DFT results

Within DFT-HSE06, the (100) surface of Sr5S4Se [C2/m] (6.1 Å film) is found to have a calculated energy band gap of 1.3 eV. Within DFT-r2SCAN, Ca2TiPt3Si4 [P-4m2, No. 115] is found to have a N(E) within ~0.4 eV of E_F of 0.449 states/eV per atom. Within DFT (LDA), a free-standing 2D crystal of CaPb2O2Cl2 is found to have an E_vac − E_VBM of 6.5 eV. Within MACE-MPA-0 (machine-learned potential), ZrTa7C4 [P3m1] is found to have a volume of 14 Å^3/atom. Within DFT-PBEsol, a Sn_Ca center in K2NiF4-type Ca2SiO4 (1 out of 10) is found to have a substitutional energy of 5.1 eV. CoNi3Cu4 (11-20) [R3m, No. 160] (film thickness 4.9 Å) was studied in MACE-MPA-0 (machine-learned potential), where its γ_surf equals 2.0 J m-2. Within DFT (LDA), a V_Si (q = 0) center (site 5 of 5) in Si5C [Cmc2_1, No. 36] (supercell size: 60 atoms) is found to have a N(E) within ~0.4 eV of E_F of 0.082 states/eV per atom. Within r²SCAN+D3(BJ)+SOC, a V_Al (q = 0) center (site 4 of 4) in Sc3HfAl8 [Cm, No. 8] (36-atom host supercell, chemical potentials taken from the elemental phases) (remark: doubtful: it includes the strain energy of another functional's geometry) is found to have a defect formation enthalpy ΔH_f of 2.4 eV. A La_Al (q = 0) center in LaScAl2 [Fm-3m, No. 225] (64-atom host supercell, chemical potentials taken from the elemental phases) was studied in DFT-r2SCAN, where its defect formation enthalpy ΔH_f equals 1.3 eV. Within DFT (LDA), a neutral Se-on-Sb antisite (site 3 of 4) in a sheet of Bi2Sb4SeTe8 (30-atom cell) (remark: doubtful) is found to have a total spin magnetic moment of the cell of 0.333 Bohr magnetons and a largest on-site spin moment of 0.054 Bohr magnetons. A Ne_i (q = 0) center in ordered Ba0.75Ca0.25 [P4/mmm, No. 123] (supercell size: 32 atoms) was studied in SG4, where its N(E) within ~0.4 eV of E_F equals 1.500 states/eV per atom. ordered LaSi0.5Ge0.5 [P2_1/m, No. 11] was studied in DFT-r2SCAN, where its cell parameter a equals 4.620 Å, its unit-cell parameter b equals 4.056 Å, its c-axis length equals 6.109 Å, its ρ equals 5.931 g/cm3, its mean nearest-neighbour distance equals 2.883 Å and its Ge–neighbour distance averaged over the 2 closest atoms equals 2.611 Å. Within DFT-HSE06, a P_N center (site 2 of 4) in Ti2W5C3N4 [P3m1, No. 156] (P doping level: 8.33%) is found to have a N(E) within ~0.4 eV of E_F of 0.268 states/eV per atom. ZnInAsTe [R3m, No. 160] was studied in DFT (LDA) (remark: doubtful: it includes the strain energy of another functional's geometry), where its heat of formation equals -0.2 eV per atom. Ag4Hg2Sn2Se7S [Pm, No. 6] was studied in DFT-PBEsol, where its volume equals 27 Å^3/atom. Within DFT (LDA), CuSn4 [P4/nbm, No. 125] is found to have a bulk elastic modulus of 47 GPa. Within r²SCAN+SOC, LaPtAs (110) [I4_1md, No. 109] (film thickness 8.9 Å) is found to have an E_vac − E_VBM of 3.7 eV. RuRh4Ni [Pm, No. 6] was studied in MS-PBEl, where its calculated energy band gap equals 0.0 eV. The (001) surface of Tl2TiCl2Br4 [C2/m] (11.7 Å film) was studied in DFT-HSE06, where its calculated E_g (direct) equals 2.843 eV. Within PET-OMAD-S (machine-learned potential), Sc4HfN5 [Immm, No. 71] is found to have a Voigt–Reuss–Hill shear modulus of 173.8 GPa, an isotropic Young's modulus in the Voigt–Reuss–Hill (VRH) scheme of 405.9 GPa, a Poisson's ratio (Voigt–Reuss–Hill average) of 0.168, a longitudinal sound velocity v_l (polycrystalline) of 8.260 km s⁻¹, a polycrystalline transverse sound velocity of 5.220 km s⁻¹ and a Debye temperature from elastic wave velocities of 765.4 K. Sc4Li2Al3Ga [Amm2, No. 38] was studied in r²SCAN+rVV10, where its heat of formation equals -0.3 eV per atom. Within BEEF-vdW, a Rh_Ti center in Ti3Sn [Pm-3m, No. 221] (1 out of 24) (remark: doubtful: it includes the strain energy of another functional's geometry) is found to have a substitutional energy of -0.4 eV. A V_Cu (q = 0) center in Ru3CuAl4 [Pmmm, No. 47] (32-atom host supercell, chemical potentials taken from the elemental phases) was studied in DFT-PBEsol, where its defect formation enthalpy ΔH_f equals 1.1 eV. Au2Ag3Zn6 (001) [C2/m, No. 12] (film thickness 10.0 Å) was studied in DFT-HSE06, where its electron work function equals 4.4 eV. RbNaCuP [P2_1/m, No. 11] was studied in GW (G₀W₀@HSE06), where its calculated energy band gap equals 1.7 eV. Al5SiAs2Sb4 [P1, No. 1] (near configuration) was studied in DFT-HSE06 (remark: doubtful: it includes the strain energy of another functional's geometry), where its pair binding energy (negative = bound) equals 0.053 eV. Ba4BiI5 [Immm] was studied in DFT-PBEsol (remark: without LO-TO splitting), where its highest Γ-point phonon frequency equals 115 cm-1. Within DFT-r2SCAN, a sheet of Hf2SnSe6 is found to have an electron affinity of 5.6 eV. Sc2BiSe [R-3m] was studied in r²SCAN+D3(BJ) (remark: doubtful: it includes the strain energy of another functional's geometry), where its heat of formation equals -1.3 eV per atom. A V_Zn (q = 0) center (5-fold site) in Ba2Zn3In4Sn [P-4m2, No. 115] (supercell size: 30 atoms) was studied in DFT-PBEsol, where its N(E) within ~0.4 eV of E_F equals 0.423 states/eV per atom. Pt substituting for Fe in CaFe6Ge6 [P6/mmm] (1 in 18) was studied in DFT-HSE06 (remark: doubtful: the run may have ended in a false, metastable or unconverged electronic or spin state), where its N(E) within ~0.4 eV of E_F equals 0.231 states/eV per atom, its DOS spin polarization near E_F equals 3.55 %, its total spin magnetic moment of the cell equals 1.134 Bohr magnetons and its largest on-site spin moment equals 2.819 Bohr magnetons. The (100) surface of WPd3 [I4/mmm] (5.8 Å film) was studied in TM, where its electron work function equals 4.8 eV.